Simulation summary

| formula | system | functional | remark | Eyring log(k2/M⁻¹ s⁻¹) per bond at 25 °C and infinite dilution |
|---|---|---|---|---|
| Si-H bond cleavage in Si(GeH3)2F-H (SiGe cluster model) by aqueous OH⁻ | 3 further explicit waters, etchant at 1 mol/L, associative path | ωB97M-V/SMD//B3LYP-D4 | this method missed its lab check | 6.4 |